First-principles data

r2SCAN+U+rVV10 run on TlSn2VBr8 (thallium tin vanadium bromide) (space group P-1) finished: principal EFG component Vzz at the Tl site = -12.2 ×10²¹ V/m², Tl-site field-gradient asymmetry parameter = 0.64, principal EFG component Vzz at the Sn site = -6.77 ×10²¹ V/m², Sn-site field-gradient asymmetry parameter = 0.25, principal EFG component Vzz at the V site = -6.38 ×10²¹ V/m², V-site field-gradient asymmetry parameter = 0.19
r²SCAN run on Li9Al4Sn5 (space group P-3m1) finished: bare conduction-electron plasma energy Ep = 3.49 eV, smallest principal value of unscreened ħω_p = 3.36 eV, energy of the lowest-lying plasmon = 13.10 eV, solar absorptivity of the opaque material = 42 %, light transmittance τv of a 10 nm layer = 16 %, width of the energy range where the principal components of Re ε differ in sign = 0.00 eV
r2SCAN+rVV10 run on AsP3Te4Y8 (space group R-3m) finished: Fermi-level density of states = 0.39 per eV per atom
r2SCAN+rVV10 run on Cl6Cs2HTl (space group I4mm) finished: E_hull = 18 meV atom⁻¹, crystal binding energy relative to isolated atoms = 2.92 eV/atom, density = 3.93 g/cc, DFT+SOC formation energy = -1.503 eV/atom
r2SCAN+rVV10 shifted to the HSE06 gap run on C12H16Br2 (space group P21/c) finished: photon energy hν at the 1 per micron onset of direct absorption = 3.95 eV, calculated absorption threshold measured from the band-gap energy = 0.35 eV, photon energy hν at the 10 per micron onset of direct absorption = 4.18 eV, optical absorption coefficient for vertical transitions at a wavelength of 589 nm = 0.00 per μm, ideal PCE at 0.5 μm absorber thickness (direct transitions only) = 0.0 %
r²SCAN run on Ca2Cl2HgO2 (space group C2/m) finished: elastic constant C44 = 29.4 GPa, elastic constant C55 = 14.1 GPa, elastic constant C66 = 9.9 GPa, elastic constant C15 = -17.4 GPa, elastic constant C25 = -1.2 GPa, elastic constant C35 = -8.4 GPa
r²SCAN run on Ti4N3 (space group C2/m) finished: ε2 at 3 eV excluding the intraband (Drude) term = 10, ε2 at 5 eV excluding the intraband (Drude) term = 8.1
r²SCAN run on Sr-Zn-Ga compound Sr6ZnGa3 (space group P21/m) finished: Bader volume averaged over Sr sites = 26.5 Å^3, Bader volume averaged over Zn sites = 58.8 Å^3, Bader volume averaged over Ga sites = 46.9 Å^3